Computed values

formula & space group & system & functional & result \\
\hline
Na6Ni3Si34 & R-3m & temperature: 300 & Boltzmann equation in the hybrid HSE06 & average phonon linewidth as a percentage of frequency at 300 K from a BTE calculation at the HSE06 level 0.99 %; proportion of lattice thermal conductivity due to interband phonon tunnelling at 300 K (Boltzmann transport, HSE06) 4.80 % \\
K4MgP14 & P-1 & temperature: 300 & Boltzmann equation in the hybrid HSE06 & average phonon linewidth as a percentage of frequency at 300 K from a BTE calculation at the HSE06 level 9.75 % \\
AgCs2NiO4 & Amm2 & temperature: 300 & Boltzmann equation in the hybrid HSE06 & average phonon linewidth as a percentage of frequency at 300 K from a BTE calculation at the HSE06 level 5.11 %; proportion of lattice thermal conductivity due to interband phonon tunnelling at 300 K (Boltzmann transport, HSE06) 9.15 % \\
LiS2V & P6_3/mmc & temperature: 300 & Boltzmann equation in the hybrid HSE06 & average phonon linewidth as a percentage of frequency at 300 K from a BTE calculation at the HSE06 level 1.99 %; proportion of lattice thermal conductivity due to interband phonon tunnelling at 300 K (Boltzmann transport, HSE06) 2.31 % \\
Mg3NiO4 & Pm-3m & temperature: 300, grain: 20 & Boltzmann equation in the hybrid HSE06 & average phonon linewidth as a percentage of frequency at 300 K from a BTE calculation at the HSE06 level 0.92 %; proportion of lattice thermal conductivity due to interband phonon tunnelling at 300 K (Boltzmann transport, HSE06) 1.66 % \\
CuPtF6 & P-1 & temperature: 300 & Boltzmann equation in the hybrid HSE06 & average phonon linewidth as a percentage of frequency at 300 K from a BTE calculation at the HSE06 level 4.86 %; proportion of lattice thermal conductivity due to interband phonon tunnelling at 300 K (Boltzmann transport, HSE06) 11.96 % \\
HNiO2 & Pnma & temperature: 300 & Boltzmann equation in the hybrid HSE06 & average phonon linewidth as a percentage of frequency at 300 K from a BTE calculation at the HSE06 level 0.80 %; proportion of lattice thermal conductivity due to interband phonon tunnelling at 300 K (Boltzmann transport, HSE06) 0.60 % \\
AlF6Fe & R-3 & temperature: 300 & Boltzmann equation in the hybrid HSE06 & average phonon linewidth as a percentage of frequency at 300 K from a BTE calculation at the HSE06 level 2.20 %; proportion of lattice thermal conductivity due to interband phonon tunnelling at 300 K (Boltzmann transport, HSE06) 7.00 % \\
Cr2NiO7 & P2_1 & temperature: 300 & Boltzmann equation in the hybrid HSE06 & average phonon linewidth as a percentage of frequency at 300 K from a BTE calculation at the HSE06 level 4.14 %; proportion of lattice thermal conductivity due to interband phonon tunnelling at 300 K (Boltzmann transport, HSE06) 24.59 % \\
pyrochlore Lu2O7V2 & Fd-3m & temperature: 300 & Boltzmann equation in the hybrid HSE06 & average phonon linewidth as a percentage of frequency at 300 K from a BTE calculation at the HSE06 level 17.73 % \\
3R-CuFeO2 & - & temperature: 300 & Boltzmann equation in the hybrid HSE06 & average phonon linewidth as a percentage of frequency at 300 K from a BTE calculation at the HSE06 level 1.84 %; proportion of lattice thermal conductivity due to interband phonon tunnelling at 300 K (Boltzmann transport, HSE06) 0.96 % \\
C3Mg2MnN6 & P-3m1 & temperature: 300 & Boltzmann equation in the hybrid HSE06 & average phonon linewidth as a percentage of frequency at 300 K from a BTE calculation at the HSE06 level 1.60 %; proportion of lattice thermal conductivity due to interband phonon tunnelling at 300 K (Boltzmann transport, HSE06) 5.00 % \\